DFT results

- α-quartz germanium dioxide (space group P3121, trigonal), N replacing O next to N replacing O, charge -1, spin 1/2, about C1 symmetry, nucleus: O with 2 Ge at 1.74 to 1.76 Å, 2.88 Å from the atom with the most spin: HSE06 (remark: this charge is never the stable one) principal ¹⁷O hyperfine value (smallest in size) -3.48 MHz, principal ¹⁷O hyperfine value (middle in size) -3.61 MHz, principal ¹⁷O hyperfine value (largest in size) -6.79 MHz, core-polarization part of the isotropic ¹⁷O hyperfine coupling 0.44 MHz
- monoclinic HfO2 (space group P21/c), Sn on Hf's site next to interstitial Li, charge 0, spin 1/2, about C1 symmetry, nucleus: O with 2 Hf at 2.03 to 2.12 Å, 1 Sn at 2.18 Å and 1 Li at 2.21 Å, 2.18 Å from the atom with the most spin: HSE06 (remark: this charge is never the stable one) principal ¹⁷O hyperfine value (smallest in size) -79.1 MHz, principal ¹⁷O hyperfine value (middle in size) -79.6 MHz, principal ¹⁷O hyperfine value (largest in size) -114 MHz, core-polarization part of the isotropic ¹⁷O hyperfine coupling 8.30 MHz
- θ-Al2O3 (space group C2/m), Mg on Al's site next to interstitial H, charge +1, spin 1/2, on the Al site with 6 O at a mean 1.93 Å, about C1 symmetry, nucleus: O with 3 Al at 1.76 to 1.90 Å, 2.94 Å from the atom with the most spin: HSE06 (remark: HSE06, which gave the structure, may spread the hole too far) principal ¹⁷O hyperfine value (smallest in size) 0.48 MHz, principal ¹⁷O hyperfine value (middle in size) 0.56 MHz, principal ¹⁷O hyperfine value (largest in size) -21.1 MHz, core-polarization part of the isotropic ¹⁷O hyperfine coupling 5.78 MHz
- monoclinic zirconia, Ag replacing Zr, charge +2, spin 1/2, about C1 symmetry, nucleus: O with 1 Ag at 2.02 Å and 2 Zr at 2.18 to 2.26 Å, 2.63 Å from the atom with the most spin: HSE06 (remark: a lower, rearranged state exists) principal ¹⁷O hyperfine value (smallest in size) -0.70 MHz, principal ¹⁷O hyperfine value (middle in size) 1.44 MHz, principal ¹⁷O hyperfine value (largest in size) -23.9 MHz, core-polarization part of the isotropic ¹⁷O hyperfine coupling 7.04 MHz
- bixbyite indium oxide (space group Ia-3, cubic), Tc replacing In, charge +1, spin 3/2, on the In site with 6 O at a mean 2.18 Å, about S6 symmetry, nucleus: O with 1 Tc at 2.04 Å and 3 In at 2.19 to 2.27 Å, 2.04 Å from the atom with the most spin, mean of 6 alike: HSE06 principal ¹⁷O hyperfine value (smallest in size) -1.62 MHz, principal ¹⁷O hyperfine value (middle in size) -2.74 MHz, principal ¹⁷O hyperfine value (largest in size) 3.97 MHz, core-polarization part of the isotropic ¹⁷O hyperfine coupling 1.26 MHz
- cubic Y2O3 (space group Ia-3), vanadium (V, which isn't a vacancy) on Y's site, charge -1, spin 3/2, on the Y site with 6 O at a mean 2.28 Å, about S6 symmetry, nucleus: O with 3 Y at 2.22 to 2.28 Å and 1 V at 2.27 Å, 2.27 Å from the atom with the most spin, mean of 6 alike: HSE06 principal ¹⁷O hyperfine value (smallest in size) 0.32 MHz, principal ¹⁷O hyperfine value (middle in size) 0.77 MHz, principal ¹⁷O hyperfine value (largest in size) 2.61 MHz, core-polarization part of the isotropic ¹⁷O hyperfine coupling 0.29 MHz
- B4 zinc oxide, N in an interstitial position, charge 0, spin 1/2, about Cs symmetry, nucleus: O with 1 N at 1.36 Å and 2 Zn at 1.97 Å, 1.36 Å from the atom with the most spin: HSE06 principal ¹⁷O hyperfine value (smallest in size) 13.0 MHz, principal ¹⁷O hyperfine value (middle in size) 15.6 MHz, principal ¹⁷O hyperfine value (largest in size) -88.7 MHz, core-polarization part of the isotropic ¹⁷O hyperfine coupling 26.4 MHz
- hafnon (hafnium silicate), La replacing Hf next to H in an interstitial position, charge -1, spin 1/2, about C1 symmetry, nucleus: O with 1 Si at 1.63 Å, 1 Hf at 2.11 Å and 1 La at 2.50 Å, 1.91 Å from the atom with the most spin: HSE06 (remark: this charge is never the stable one) principal ¹⁷O hyperfine value (smallest in size) -30.6 MHz, principal ¹⁷O hyperfine value (middle in size) -31.3 MHz, principal ¹⁷O hyperfine value (largest in size) -112 MHz, core-polarization part of the isotropic ¹⁷O hyperfine coupling 22.2 MHz
- beta-gallium oxide (space group C2/m, monoclinic), Al replacing Ga next to Fe replacing Ga, charge +1, spin 2, on the Ga site with 6 O at a mean 2.00 Å and the Ga site with 6 O at a mean 2.00 Å, about C1 symmetry, nucleus: O with 1 Fe at 1.86 Å, 1 Ga at 1.90 Å and 1 Al at 1.99 Å, 1.86 Å from the atom with the most spin: HSE06 (remark: the ground state is unsure) principal ¹⁷O hyperfine value (smallest in size) -0.84 MHz, principal ¹⁷O hyperfine value (middle in size) -8.41 MHz, principal ¹⁷O hyperfine value (largest in size) -13.8 MHz, core-polarization part of the isotropic ¹⁷O hyperfine coupling 1.40 MHz
- ordered Hf0.5Zr0.5O2 (space group Pc, monoclinic), Sr replacing Hf next to Ta replacing Hf, polar orthorhombic phase, Hf and Zr in alternate (001) planes, charge 0, spin 1/2, about C1 symmetry, nucleus: O with 2 Hf at 2.03 to 2.14 Å and 1 Zr at 2.16 Å, 4.56 Å from the atom with the most spin: HSE06 (remark: this charge is never the stable one) principal ¹⁷O hyperfine value (smallest in size) -0.03 MHz, principal ¹⁷O hyperfine value (middle in size) 0.07 MHz, principal ¹⁷O hyperfine value (largest in size) -8.89 MHz, core-polarization part of the isotropic ¹⁷O hyperfine coupling 2.42 MHz
- tetragonal ZrSiO4 (zirconium silicate) (space group I41/amd, tetragonal), La replacing Zr, charge 0, spin 1/2, about C1 symmetry, nucleus: O with 1 Si at 1.64 Å and 2 Zr at 2.14 to 2.28 Å, 2.72 Å from the atom with the most spin: HSE06 (remark: the defect's images may have set the spin's place) principal ¹⁷O hyperfine value (smallest in size) -2.87 MHz, principal ¹⁷O hyperfine value (middle in size) -2.93 MHz, principal ¹⁷O hyperfine value (largest in size) -9.44 MHz, core-polarization part of the isotropic ¹⁷O hyperfine coupling 1.57 MHz
- rutile titanium dioxide (space group P42/mnm, tetragonal), Al replacing Ti next to H in an interstitial position, charge +1, spin 1/2, about C1 symmetry, nucleus: O with 2 Ti at 1.86 to 2.06 Å and 1 Al at 1.90 Å, 2.66 Å from the atom with the most spin: HSE06 principal ¹⁷O hyperfine value (smallest in size) -1.31 MHz, principal ¹⁷O hyperfine value (middle in size) -1.59 MHz, principal ¹⁷O hyperfine value (largest in size) -17.0 MHz, core-polarization part of the isotropic ¹⁷O hyperfine coupling 4.21 MHz
- α-quartz silica, Ge replacing Si next to Na in an interstitial position, charge 0, spin 1/2, about C1 symmetry, nucleus: O with 1 Si at 1.60 Å, 1 Ge at 1.91 Å and 1 Na at 2.41 Å, 1.91 Å from the atom with the most spin: HSE06 (remark: this charge is never the stable one) principal ¹⁷O hyperfine value (smallest in size) -96.5 MHz, principal ¹⁷O hyperfine value (middle in size) -97.0 MHz, principal ¹⁷O hyperfine value (largest in size) -182 MHz, core-polarization part of the isotropic ¹⁷O hyperfine coupling 22.1 MHz
- hexagonal lanthanum oxide (space group P-3m1, trigonal), Ge replacing La next to Ge replacing La, charge -1, spin 1/2, about C1 symmetry, nucleus: O with 4 La at 2.30 to 2.56 Å, part of the defect, 3.38 Å from the atom with the most spin: HSE06 (remark: this charge is never the stable one) principal ¹⁷O hyperfine value (smallest in size) -0.08 MHz, principal ¹⁷O hyperfine value (middle in size) -0.10 MHz, principal ¹⁷O hyperfine value (largest in size) -0.74 MHz, core-polarization part of the isotropic ¹⁷O hyperfine coupling 0.05 MHz
- rutile tin dioxide (space group P42/mnm, tetragonal), C replacing O, charge +3, spin 1/2, about C1 symmetry, nucleus: O with 1 C at 1.37 Å and 2 Sn at 2.12 to 2.17 Å, 1.37 Å from the atom with the most spin: HSE06 (remark: this charge is never the stable one; a lower, rearranged state exists) principal ¹⁷O hyperfine value (smallest in size) 7.35 MHz, principal ¹⁷O hyperfine value (middle in size) 8.72 MHz, principal ¹⁷O hyperfine value (largest in size) -76.4 MHz, core-polarization part of the isotropic ¹⁷O hyperfine coupling 23.1 MHz
- MgO (space group Fm-3m), Sc on Mg's site next to Sc on Mg's site, charge 0, spin 1, about D2h symmetry, nucleus: O with 4 Mg at 2.00 to 2.15 Å and 2 Sc at 2.17 Å, 2.17 Å from the atom with the most spin, mean of 2 alike: HSE06 principal ¹⁷O hyperfine value (smallest in size) 1.68 MHz, principal ¹⁷O hyperfine value (middle in size) -2.24 MHz, principal ¹⁷O hyperfine value (largest in size) 5.90 MHz, core-polarization part of the isotropic ¹⁷O hyperfine coupling 1.29 MHz
- sinoite (disilicon dinitride oxide), Al replacing Si next to an O antisite on the N site, charge -1, spin 1/2, about C1 symmetry, nucleus: O with 2 Si at 1.62 to 1.63 Å, 1.62 Å from the atom with the most spin: HSE06 (remark: this charge is never the stable one) principal ¹⁷O hyperfine value (smallest in size) -24.6 MHz, principal ¹⁷O hyperfine value (middle in size) -25.8 MHz, principal ¹⁷O hyperfine value (largest in size) -67.7 MHz, core-polarization part of the isotropic ¹⁷O hyperfine coupling 10.9 MHz